Calculated properties

Within r2SCAN, orthorhombic sodium bismuth fluoride (Na2BiF5) (Amm2) is found to have a formation energy of -2.78 eV per atom.
In experiments on ZnSO4 (Pnma), the density is 3.8 g/cm³ (orthorhombic, 298 K) and the cohesive energy is 2389 kJ/mol (standard enthalpy of atomisation at 298 K). zinkosite (zinc sulfate) was studied in r2SCAN, where its density ρ equals 3.91 g/cm3, its decomposition energy (negative if stable) equals -50 meV atom⁻¹ and its cohesive energy equals 4.20 eV per atom.
Cu: the Cu(111) surface with 2 Cu and 1 Si added, structure bce602 was studied in our DFT code (PBEsol), where its ΔE vs. initial structure equals -0.31 eV.
Pd on Rh(100) (substrate temperature 480 K, deposition rate 10 ML/s) was studied in VASP (PBE), where its intralayer diffusion barrier equals 0.694 eV, its log₁₀ of the island number density in cm⁻² equals 12.74, its fraction of the seed layer still exposed at 1 ML equals 18.9 % and its atoms incorporated in the seed via site exchange equals 0.0 %.
Within r2SCAN, the (311) surface of cubic lithium strontium platinum antimonide (LiSrPtSb) (F-43m) (remark: perhaps lowered by a distortion) is found to have an E_surf of 0.18 J/m2.
GaSe, doped with 10^17.2 cm⁻³ Zn, grown at 650 °C with anion share 0.9 was studied in our DFT code (r²SCAN), where its log10 of the p-type carrier density in 1/cm³ equals 16.74, its acceptor energy level equals 0.149 eV and its supersaturation expressed as a chemical potential difference equals -0.164 eV.
Measurements on CuInSnS4 (cubic, Fd-3m) find a density of 4.86 g/cm³ (direct density measurement). Within r²SCAN+rVV10, CuInSnS4 thiospinel (Imma) is found to have a density ρ of 4.91 g/cm3, a decomposition energy (negative if stable) of -27 meV atom⁻¹ and a cohesive energy of 3.83 eV per atom.
Within PET-OMat corrected by r²SCAN, by classical dynamics, tetragonal ErClF2 (P42/mnm) (remark: an upper limit) is found to have a base-10 logarithm of the partial ionic conductivity of fluorine at 800 K with no defects introduced (value or upper bound) of -3.64 log₁₀ of S/cm.